Calculated properties

According to ωB97M-V/SMD//B3LYP-D4, the first transition state in the aqueous cleavage of the Si-C bond of Si(OSiH3)3-CH3 (a cluster model of a low-k organosilicate) by OH⁻ (3 further explicit waters, etchant at 1 mol/L, associative path; at this point: Si-O forms) has a Si–C(leaving group) Wiberg bond index of 0.81, an intrinsic atomic orbital partial charge on the central silicon atom of 1.79 e, an IAO charge q(C) of the leaving atom of -0.91 e and a Si-O WBO (bond being formed) of 0.17. According to B2GP-PLYP-D3(BJ)//ωB97X-D3(BJ), the gas-phase dissociative electron attachment e⁻ + BMe2F → BMeF⁻ + CH3 (remark: not checked against measurements) has a thermochemical onset at 0 K of 4.19 eV. At the ωB97M-V without VV10//ωB97X-D3(BJ) level, gaseous MnMe(CO)4 (name: tetracarbonyl(methyl)manganese) shows a permanent dipole moment (PDM) of 1.23 D. At the one-shot HSE06 on r2SCAN+rVV10 orbitals and geometries level, a free-standing (110) film of 8 cation layers cut from polar orthorhombic (Pca21) Hf0.5Zr0.5O2 (polar axis c, Hf and Zr in alternate planes, bare) (remark: not checked against measurements; the k-mesh can miss a band edge) shows an ionisation energy (mean of both faces) of 6.59 eV, an E_vac − E_CBM averaged over both faces of 1.37 eV and a calculated VBM–CBM gap (counting any surface states) of 5.22 eV. According to r2SCAN-D4//ωB97X-D3(BJ), Cl⁻ formation by electron impact on gas-phase InOCl (ion-pair channel, with InO⁺ left as a weakly bound complex) (remark: not checked against measurements) has a thermochemical onset at 0 K of 8.88 eV. According to harmonic transition-state theory on rev-vdW-DF2, O3* → O2* + O* on EtCp-precovered Ru(0001) (1.3 EtCp/nm²) (supercell area of 1.59 nm²) (remark: this method missed its lab check on clean surfaces' barriers; an adsorbed state may be short-lived; only a state on top of the layer, and a chemisorbed one may have been missed; no saddle, as the path falls straight to the products; may be too fast, as any rise to the separated fragments isn't counted; a reactant or product has no intact minimum; further bonds break past the saddle) has a log10 of the backward rate constant in site⁻¹ s⁻¹ at 300 °C and unit coverages of 2.6. According to r2SCAN+rVV10//rev-vdW-DF2, the elementary step Zn(C2H5)(acac)* → Zn(C2H5)* + acac* over the Cu(111) slab (acac: acetylacetonate) (remark: this method puts whole depositions too far uphill) has a ΔEr (each adsorbed species calculated separately) of 0.26 eV. At the binary-encounter-Bethe (BEB) theory on Hartree-Fock orbitals with an ωB97M-V threshold level, gaseous MoCpH(CO) (name: carbonyl(cyclopentadienyl)hydridomolybdenum) (remark: not checked against measurements; Hartree-Fock's electronic state may differ from DFT's) shows an electron-impact TICS at 8 eV of 0.282 Å², an electron-impact TICS at 10 eV of 1.06 Å², an electron-impact TICS at 12 eV of 2.47 Å², an electron-impact TICS at 15 eV of 4.54 Å², an electron-impact TICS at 20 eV of 8.45 Å² and an electron-impact TICS at 30 eV of 14.2 Å². At the LAK ΔSCF on r2SCAN geometries level, an O atom (neighbours Ga at 1.85 Å (which has 4 O), Ga at 1.99 Å (5 O), In at 2.24 Å (6 O), In at 2.47 Å (6 O); 2.54 Å from the defect) at an O vacancy (charge +2; the missing O was bonded to 1 In and 2 Ga; nearest metals Ga at 2.1 Å, In at 2.4 Å, Ga at 2.5 Å, Ga at 3.2 Å and Ga at 3.4 Å) in amorphous In-Ga-Zn oxide (In:Ga:Zn = 1:2:1) (remark: not checked against measurements; a learned potential made the glass; without the cell's charged background, about 0.2 eV higher per unit of positive charge) shows a ΔBE(O 1s) relative to the O mean in the defect-free film of 0.61 eV. At the harmonic transition-state theory on rev-vdW-DF2 level, the reaction AlH3(N(CH3)3)* → AlH2(N(CH3)3)* + H* on Ir(111) precovered with 11.6 F per nm² (1.03 nm² cell) (remark: this method missed its lab check on clean surfaces' barriers; the saddle has no imaginary mode on a rigid slab; may be too fast, as any rise to the separated fragments isn't counted) shows a log10 of the reactive sticking coefficient at 300 °C, neglecting site blocking by the layer of 0.0. At the LAK on r2SCAN geometries level, an In atom (bonded to 5 O; 2.93 Å from the defect) at interstitial H (charge -1; as a hydroxyl; nearest metals Ga at 2.4 Å, In at 2.5 Å, In at 2.7 Å, In at 2.9 Å and In at 3.1 Å) in amorphous InGaZnO4 (remark: such values missed their lab check, which had only other elements; a learned potential made the glass; metals trap two of the electrons, and in HSE06 such forms are almost never as stable as charge +1; includes a lasting rearrangement of the glass; the sign means little, as η is near 1) shows a ¹¹⁵In NMR quadrupolar coupling parameter C_Q of -134 MHz. According to r2SCAN+rVV10, halite-type GaN with indium replacing 4.17% of the host cations (zero stress, one Ga46In2N48 special quasirandom structure (SQS)) has a volume/cation of 18.94 Å^3.